{"formula": "GeBiSbTe4", "case": "isolated sheet", "xc": "HSE06", "remark": "doubtful", "EA [eV]": 4.27}
{"formula": "Sn2STe", "case": "isolated sheet", "xc": "LAK", "EA [eV]": 3.28}
{"formula": "AlCl3", "case": "sheet, -1% biaxial strain in its plane", "xc": "PBE", "EA [eV]": 2.38}
{"formula": "Sn2Ge2SeTe3", "case": "sheet, +0.8% biaxial strain in its plane", "xc": "LDA", "remark": "doubtful", "EA [eV]": 3.93}
{"formula": "Zr3S2Se4", "case": "isolated sheet", "xc": "PBEsol", "EA [eV]": 5.20}
{"formula": "Bi2Sb4Te9", "case": "isolated sheet, -1% biaxial strain in its plane", "xc": "HSE06@PBE", "EA [eV]": 4.07}
{"formula": "BiSbTe3", "case": "isolated sheet", "xc": "PBEsol", "EA [eV]": 4.41}
{"formula": "ScSbSeTe2", "case": "isolated sheet, +4% biaxial strain in its plane", "xc": "r²SCAN", "remark": "doubtful", "EA [eV]": 4.53}
{"formula": "HfSSe", "case": "sheet", "xc": "PBEsol", "EA [eV]": 5.22}
{"formula": "Ga2SeS", "case": "isolated sheet, +3% biaxial strain in its plane", "xc": "r²SCAN", "EA [eV]": 4.29}
{"formula": "Hf2ZrTi2S10", "case": "sheet, +1% uniaxial strain in its plane, at right angles to a shortest lattice vector", "xc": "r2SCAN+rVV10", "EA [eV]": 5.53}
{"formula": "Sn2S3Se", "case": "isolated sheet", "xc": "PBE", "remark": "doubtful: the cells may differ in a second way, such as a distortion that only some of them made, so their differences needn't come from the stated change", "EA [eV]": 5.39}